- bare Ru(0001), H2O adsorbed on a full inhibitor layer of methanesulfonic acid (bound by MeSO3H → CH3SO3* + ½ H2; 5.7 per nm²), 1.57 nm² cell: transition-state theory on rev-vdW-DF2//r2SCAN+rVV10 (remark: r2SCAN+rVV10 missed its lab check on layers' densities and losses; the reference surface relaxed to a lower form) Arrhenius activation energy E_a,des for desorption of the intact molecule, T = 250 °C 0.37 eV, base-10 logarithm of the rate constant for desorption of the intact molecule in s⁻¹ at 150 °C 10.3, base-10 logarithm of the rate constant for desorption of the intact molecule in s⁻¹ at 250 °C 11.2, base-10 logarithm of the rate constant for desorption of the intact molecule in s⁻¹ at 350 °C 11.8, base-10 logarithm of the rate constant for desorption of the intact molecule in s⁻¹ at 450 °C 12.1
- wurtzite CoO(0001) with 5.7 bridging OH per nm² (a model of native cobalt oxide), MoO2Cl2 adsorbed on a full inhibitor layer of aniline (bound by aniline + OH* → C6H6N* + H2O; 3.6 per nm²), 1.40 nm² cell: transition-state theory on HSE06-D3(BJ)//r2SCAN+rVV10 (remark: not checked against measurements; with estimated vibrations) Arrhenius activation energy E_a,des for desorption of the intact molecule, T = 400 °C 1.90 eV, base-10 logarithm of the rate constant for desorption of the intact molecule in s⁻¹ at 250 °C -0.4, base-10 logarithm of the rate constant for desorption of the intact molecule in s⁻¹ at 400 °C 3.7, base-10 logarithm of the rate constant for desorption of the intact molecule in s⁻¹ at 550 °C 6.3
- amorphous HfO2 with 6.7 OH per nm², carrying the product of O-H* + Ru(dmpd)2 → O-Ru(dmpd)* + Hdmpd, H2 adsorbed, 1.19 nm² cell: transition-state theory on r2SCAN+rVV10 (remark: not checked against measurements; one patch of a glass that a learned potential made; the precursor's own reaction is doubtful) Arrhenius activation energy E_a,des for desorption of the intact molecule, T = 250 °C 0.30 eV, log10 of the attempt frequency for molecular desorption in s⁻¹ at 250 °C 15.5, base-10 logarithm of the rate constant for desorption of the intact molecule in s⁻¹ at 150 °C 11.9, base-10 logarithm of the rate constant for desorption of the intact molecule in s⁻¹ at 250 °C 12.6, base-10 logarithm of the rate constant for desorption of the intact molecule in s⁻¹ at 350 °C 13.0
- bare W(110), MoF6 adsorbed on a full inhibitor layer of butylphosphonic acid (bound by BuPO3H2 → PC4H10O3* + ½ H2; 5.4 per nm²), less one molecule per cell,, 1.48 nm² cell: transition-state theory on optB88-vdW//r2SCAN+rVV10 (remark: not checked against measurements; the reference layer relaxed to a lower form; with estimated vibrations) Arrhenius activation energy E_a,des for desorption of the intact molecule, T = 400 °C 3.12 eV, base-10 logarithm of the rate constant for desorption of the intact molecule in s⁻¹ at 250 °C -13.5, base-10 logarithm of the rate constant for desorption of the intact molecule in s⁻¹ at 400 °C -6.8, base-10 logarithm of the rate constant for desorption of the intact molecule in s⁻¹ at 550 °C -2.6
- TiN(111), with a full layer of O in the places of the next N, and H on one O in three, WCl5 adsorbed, 0.93 nm² cell: transition-state theory on r2SCAN+rVV10 (remark: not checked against measurements; crowded by its periodic images; includes a surface proton's move; the adsorbed molecule is an ion) Arrhenius activation energy E_a,des for desorption of the intact molecule, T = 250 °C 1.58 eV, log10 of the attempt frequency for molecular desorption in s⁻¹ at 250 °C 18.6, base-10 logarithm of the rate constant for desorption of the intact molecule in s⁻¹ at 150 °C -0.2, base-10 logarithm of the rate constant for desorption of the intact molecule in s⁻¹ at 250 °C 3.4, base-10 logarithm of the rate constant for desorption of the intact molecule in s⁻¹ at 350 °C 5.8, base-10 logarithm of the rate constant for desorption of the intact molecule in s⁻¹ at 450 °C 7.5
- clean Ir(111) surface, bis(ethylcyclopentadienyl)ruthenium adsorbed on a full inhibitor layer of aniline (bound by aniline → aniline*; 1.3 per nm²), less one molecule per cell,, 1.59 nm² cell: transition-state theory on rev-vdW-DF2//r2SCAN+rVV10 (remark: not checked against measurements; with estimated vibrations) Arrhenius activation energy E_a,des for desorption of the intact molecule, T = 250 °C 0.97 eV, base-10 logarithm of the rate constant for desorption of the intact molecule in s⁻¹ at 150 °C 6.7, base-10 logarithm of the rate constant for desorption of the intact molecule in s⁻¹ at 250 °C 8.9, base-10 logarithm of the rate constant for desorption of the intact molecule in s⁻¹ at 350 °C 10.4
- clean Mo(110) surface, MoCl5 adsorbed on a full inhibitor layer of 1,3-diisopropylimidazol-2-ylidene (bound by IiPr → C9H15N2* + ½ H2; 2.0 per nm²), 1.54 nm² cell: transition-state theory on rev-vdW-DF2//r2SCAN+rVV10 (remark: not checked against measurements; each molecule is taken to wait as the bound ion; the adsorbed precursor is ionized, so this holds only at about one per cell; the reference layer relaxed to a lower form; with estimated vibrations) Arrhenius activation energy E_a,des for desorption of the intact molecule, T = 400 °C 2.01 eV, base-10 logarithm of the rate constant for desorption of the intact molecule in s⁻¹ at 250 °C -2.6, base-10 logarithm of the rate constant for desorption of the intact molecule in s⁻¹ at 400 °C 1.8, base-10 logarithm of the rate constant for desorption of the intact molecule in s⁻¹ at 550 °C 4.5
- clean Cu(111) surface, (1-ethyl-1,4-cyclohexadiene)(ethylbenzene)ruthenium adsorbed, 1.48 nm² cell: transition-state theory on optB88-vdW//r2SCAN+rVV10 (remark: not checked against measurements) Arrhenius activation energy E_a,des for desorption of the intact molecule, T = 250 °C 1.06 eV, base-10 logarithm of the rate constant for desorption of the intact molecule in s⁻¹ at 150 °C 5.1, base-10 logarithm of the rate constant for desorption of the intact molecule in s⁻¹ at 250 °C 7.5, base-10 logarithm of the rate constant for desorption of the intact molecule in s⁻¹ at 350 °C 9.1, base-10 logarithm of the rate constant for desorption of the intact molecule in s⁻¹ at 450 °C 10.3
- amorphous Al2O3 with 7.2 F per nm², bis(ethylbenzene)molybdenum adsorbed, 2.22 nm² cell: transition-state theory on optB88-vdW//r2SCAN+rVV10 (remark: not checked against measurements; a structure isn't fully relaxed; one patch of a glass that a learned potential made; the slab has a lower form) Arrhenius activation energy E_a,des for desorption of the intact molecule, T = 250 °C 1.30 eV, base-10 logarithm of the rate constant for desorption of the intact molecule in s⁻¹ at 150 °C 2.8, base-10 logarithm of the rate constant for desorption of the intact molecule in s⁻¹ at 250 °C 5.8, base-10 logarithm of the rate constant for desorption of the intact molecule in s⁻¹ at 350 °C 7.8, base-10 logarithm of the rate constant for desorption of the intact molecule in s⁻¹ at 450 °C 9.2
- β-Si3N4(0001) with 6.0 OH and 6.0 NH per nm², carrying the product of O-H* + Mo(C6H6)2 → O-Mo(C6H6)(C6H6·H)*, H2 adsorbed, 1.50 nm² cell: transition-state theory on optB88-vdW//r2SCAN+rVV10 (remark: not checked against measurements; the slab has a lower form) Arrhenius activation energy E_a,des for desorption of the intact molecule, T = 250 °C 0.02 eV, base-10 logarithm of the rate constant for desorption of the intact molecule in s⁻¹ at 150 °C 12.6, base-10 logarithm of the rate constant for desorption of the intact molecule in s⁻¹ at 250 °C 12.6, base-10 logarithm of the rate constant for desorption of the intact molecule in s⁻¹ at 350 °C 12.6, base-10 logarithm of the rate constant for desorption of the intact molecule in s⁻¹ at 450 °C 12.6
- amorphous InGaZnO₄ surface with an OH density of 6.9 nm⁻², tricarbonyl(trimethylenemethane)ruthenium adsorbed on a full inhibitor layer of aniline (bound by aniline + OH* → C6H6N* + H2O; 4.3 per nm²), less one molecule per cell,, 1.16 nm² cell: transition-state theory on HSE06-D3(BJ)//r2SCAN+rVV10 (remark: not checked against measurements; one patch of a glass that a learned potential made; the slab has a lower form; with estimated vibrations) Arrhenius activation energy E_a,des for desorption of the intact molecule, T = 250 °C 0.60 eV, base-10 logarithm of the rate constant for desorption of the intact molecule in s⁻¹ at 150 °C 10.4, base-10 logarithm of the rate constant for desorption of the intact molecule in s⁻¹ at 250 °C 11.8, base-10 logarithm of the rate constant for desorption of the intact molecule in s⁻¹ at 350 °C 12.7
- amorphous SiO₂ with a methylated surface, used as a model of SiOCH, having 2.8 Si-CH₃ and 1.4 OH per square nanometer, trihydrido(trimethylamine)aluminium adsorbed on a full inhibitor layer of (dimethylamino)trimethylsilane (bound by SiMe3(NMe2) + H* → SiC3H9* + C2H7N; 0.7 per nm²), 1.45 nm² cell: transition-state theory on optB88-vdW//r2SCAN+rVV10 (remark: not checked against measurements; one patch of a glass that a learned potential made; the slab may have a lower form; with estimated vibrations) Arrhenius activation energy E_a,des for desorption of the intact molecule, T = 250 °C 0.59 eV, base-10 logarithm of the rate constant for desorption of the intact molecule in s⁻¹ at 150 °C 9.4, base-10 logarithm of the rate constant for desorption of the intact molecule in s⁻¹ at 250 °C 10.7, base-10 logarithm of the rate constant for desorption of the intact molecule in s⁻¹ at 350 °C 11.6
- amorphous MoO3 with 4.1 OH per nm² (a model of molybdenum's native oxide), carrying the product of O-H* + Ru(EtCp)2 → O-Ru(EtCp)* + EtCpH, H2 adsorbed, 1.46 nm² cell: transition-state theory on rev-vdW-DF2//r2SCAN+rVV10 (remark: not checked against measurements; one patch of a glass that a learned potential made; the reference surface relaxed to a lower form) Arrhenius activation energy E_a,des for desorption of the intact molecule, T = 250 °C 0.01 eV, base-10 logarithm of the rate constant for desorption of the intact molecule in s⁻¹ at 150 °C 12.5, base-10 logarithm of the rate constant for desorption of the intact molecule in s⁻¹ at 250 °C 12.5, base-10 logarithm of the rate constant for desorption of the intact molecule in s⁻¹ at 350 °C 12.5, base-10 logarithm of the rate constant for desorption of the intact molecule in s⁻¹ at 450 °C 12.5
- Co(0001) slab carrying a complete H adlayer in the fcc hollows, MoF6 adsorbed, 0.84 nm² cell: transition-state theory on rev-vdW-DF2//r2SCAN+rVV10 (remark: not checked against measurements; another reaction may be faster; crowded by its periodic images; the adsorbed molecule is an ion) Arrhenius activation energy E_a,des for desorption of the intact molecule, T = 250 °C 0.39 eV, base-10 logarithm of the rate constant for desorption of the intact molecule in s⁻¹ at 150 °C 9.6, base-10 logarithm of the rate constant for desorption of the intact molecule in s⁻¹ at 250 °C 10.5, base-10 logarithm of the rate constant for desorption of the intact molecule in s⁻¹ at 350 °C 11.1, base-10 logarithm of the rate constant for desorption of the intact molecule in s⁻¹ at 450 °C 11.5
- amorphous WO₃ with 4.1 × 10¹⁴ OH/cm² (model of W native oxide), MoCl5 adsorbed on a full inhibitor layer of acetic acid (bound by AcOH + OH* → C2H3O2* + H2O; 3.4 per nm²), 1.46 nm² cell: transition-state theory on optB88-vdW//r2SCAN+rVV10 (remark: not checked against measurements; one patch of a glass that a learned potential made; with estimated vibrations) Arrhenius activation energy E_a,des for desorption of the intact molecule, T = 400 °C 1.10 eV, base-10 logarithm of the rate constant for desorption of the intact molecule in s⁻¹ at 250 °C 7.6, base-10 logarithm of the rate constant for desorption of the intact molecule in s⁻¹ at 400 °C 10.0, base-10 logarithm of the rate constant for desorption of the intact molecule in s⁻¹ at 550 °C 11.5
- amorphous RuO₂ film on Ru(0001) bearing 3.8 OH/nm² (model of the native oxide on Ru), tetrakis(dimethylamido)zirconium adsorbed, 1.57 nm² cell: transition-state theory on rev-vdW-DF2//r2SCAN+rVV10 (remark: not checked against measurements; includes a change of the surface's moments; includes a rearrangement of the surface; its electronic state is in doubt; one patch of a glass that a learned potential made) Arrhenius activation energy E_a,des for desorption of the intact molecule, T = 250 °C 2.93 eV, base-10 logarithm of the rate constant for desorption of the intact molecule in s⁻¹ at 150 °C -12.0, base-10 logarithm of the rate constant for desorption of the intact molecule in s⁻¹ at 250 °C -5.3, base-10 logarithm of the rate constant for desorption of the intact molecule in s⁻¹ at 350 °C -0.8, base-10 logarithm of the rate constant for desorption of the intact molecule in s⁻¹ at 450 °C 2.5